Computed values

With DFT-r2SCAN, we obtain for the Be_Ga–Si_Ga center in β-gallium oxide (charge 0, at a 4-fold site of Ga, C1 symmetry, local vibrational mode: the highest of 4, mainly a stretch of O-Si) a mode kinetic energy fraction on O at 1.64 Å from the defect's Si of 0.41, a fractional contribution of the defect's silicon atom to the kinetic energy of the mode of 0.41, a mode kinetic energy fraction on O at 1.65 Å from the defect's Si of 0.05, a mode kinetic energy fraction on O at 1.67 Å from the defect's Si of 0.04 and a fractional contribution of the defect's beryllium atom to the kinetic energy of the mode of 0.02.
Calculations on the band of the Si-O stretch of O bonded to Hf and Si (one mode per cell) at the reacting site after the step Hf-O-H* + InMe3 → Hf-O-InMe2* + CH4 (earlier: HfCl4 binds at O-H and loses Cl as HCl, then H2O replaces the grafted group's Cl with OH, releasing HCl (three times)) on OH-terminated α-cristobalite SiO2(101) with 4.9 single Si-OH groups per nm² (1.6 nm² cell) with DFT-PBEsol (remark: such values missed their lab check in r2SCAN+rVV10; noisy force constants; the product may have lower forms) yield a harmonic vibrational frequency of 1014 cm-1.